Calculated properties

According to ωB97X-D3(BJ), gaseous TiCl3I⁺ (doublet, cation of: trichloroiodotitanium) has a largest Cl-Ti-I angle of 108 degrees.